Crystal; Symmetry; Theory; Remark; Result
Al7NAs6; R3m, No. 160; r2SCAN; -; harmonic mean of the directional hole effective masses 0.319 m_0
Mg2NBr; R3m, No. 160; v2-sregTM; -; harmonic mean of the directional hole effective masses 0.802 m_0
Sr3SnO4; Amm2, No. 38; r2SCAN; -; harmonic mean of the directional hole effective masses 0.723 m_0
ZnCd3STe3; P3m1, No. 156; TASK; -; harmonic mean of the directional hole effective masses 0.343 m_0
SrPbN2; I-42d, No. 122; r2SCAN; -; harmonic mean of the directional hole effective masses 0.569 m_0
Cs3K2AuSb2; R-3m, No. 166; v2-sregTM; -; harmonic mean of the directional hole effective masses 0.983 m_0
Rb2BiOF5; I4mm, No. 107; PBEsol; doubtful: two programs disagree under PBEsol; harmonic mean of the directional hole effective masses 4.356 m_0
ordered Ca0.8Sr0.2O; I4/m, No. 87; SOGGA; doubtful; harmonic mean of the directional hole effective masses 0.822 m_0
Li3Cl2At; Imm2, No. 44; HISS; doubtful; harmonic mean of the directional hole effective masses 0.758 m_0
Cs3KBeBi2; R3m, No. 160; PBEsol; -; "harmonic mean of the directional hole effective masses 1.403 m_0; G_VRH 4.80 GPa; VRH Young's modulus 12.57 GPa; ω_max(Γ) of the simulation cell 649.5 cm-1; mixing enthalpy with respect to R-3m Cs4BeBi2 and R-3m K4BeBi2 10.85 meV/atom; isotropic Poisson ratio (VRH) 0.310"
NbV3O10; Pm; PBEsol; -; harmonic mean of the directional hole effective masses 2.122 m_0
PbSi4C5; I-4, No. 82; PBEsol; -; "harmonic mean of the directional hole effective masses 0.489 m_0; G_VRH 152.1 GPa; VRH Young's modulus 361.6 GPa; C11 365.8 GPa; C12 91.26 GPa"
Cu4Zn2Si2SeS7; Pm; TM; doubtful; harmonic mean of the directional hole effective masses 0.767 m_0
RbCu3TeSe; P3m1, No. 156; r2SCAN; -; harmonic mean of the directional hole effective masses 0.529 m_0
Ca2SiGeO6; Pmc2_1, No. 26; PBEsol; -; "harmonic mean of the directional hole effective masses 6.102 m_0; G_VRH 43.42 GPa; VRH Young's modulus 106.2 GPa; isotropic Poisson ratio (VRH) 0.224; polycrystalline longitudinal sound velocity 5.836 km s⁻¹"
C3BrN; P2_1/m, No. 11; vdW-DF3-opt1; doubtful: it relaxed to a cell whose proportions differ from the given one's by over 8%; harmonic mean of the directional hole effective masses 1.275 m_0
CsZnAs; P-6m2; PBEsol; -; "harmonic mean of the directional hole effective masses 0.156 m_0; G_VRH 21.80 GPa; VRH Young's modulus 53.81 GPa; C11 87.18 GPa; C12 28.43 GPa"
MgTl2SeSTe2; P1, No. 1; HLE17; doubtful; harmonic mean of the directional hole effective masses 0.257 m_0
KSbS; P2_1/m, No. 11; LDA; doubtful; harmonic mean of the directional hole effective masses 0.463 m_0
BeHg3S4; I-42m, No. 121; WC; -; harmonic mean of the directional hole effective masses 0.140 m_0
Sn6SiO8; F-43m, No. 216; PBEsol; doubtful; harmonic mean of the directional hole effective masses 1.500 m_0
Cs5F4Cl; C2/m, No. 12; PBEsol; doubtful; harmonic mean of the directional hole effective masses 4.900 m_0
Ag3Al2GaSe6; C2; rSCAN; -; harmonic mean of the directional hole effective masses 0.326 m_0
ordered AlP0.6As0.4; Cm, No. 8; optB86b-vdW; -; harmonic mean of the directional hole effective masses 0.346 m_0